Calculated properties

Rb2LiAsF6 in Fm-3m, -3.6% strain applied along the [001] axis by HSE06 (remark: doubtful) -> CBM effective mass 1.38 m₀
VMnPt4Al2 in P4mm by PET-OMat-S (machine-learned potential) -> bulk elastic modulus 183 GPa
CrFePt6 in P4/mmm, +0.8% biaxial strain in the (110) plane by r2SCAN -> total magnetic moment per atom 1.02 μ_B/atom
La2SnO2 in I4/mmm by MACE-MPA-0 (machine-learned potential) -> bulk elastic modulus 68 GPa